bare β-Si3N4(10-10), surface Si atom (bonded to 3 N; 0.1 Å below the adsorbate-free surface's top heavy atom; one of 2 alike) beside intact adsorbed CO, coverage 0.76 per nm²
functional: r2SCAN on r2SCAN+rVV10 geometries
remark: a bond of the surface opens; less sure, as electrons probably drifted into a level that the hole pulls down
Bader charge of Si with the core hole (hole charge included): 2.72 e